First-principles data

Calculations on bulk tetragonal (P4mm) BaTiO3 (at -2% biaxial strain in its (001) plane) with r²SCAN+rVV10 (remark: not checked against measurements) yield an edge a of its 5-atom cell of 3.886 Å, an edge b of its 5-atom cell of 3.886 Å and an edge c of its 5-atom cell of 4.187 Å.
Calculations on bulk PbTiO$_3$ in the tetragonal P4mm phase (at -2% biaxial strain in its (001) plane) with r²SCAN+rVV10 (remark: not checked against measurements) yield an edge a of its 5-atom cell of 3.801 Å, an edge b of its 5-atom cell of 3.801 Å and an edge c of its 5-atom cell of 4.436 Å.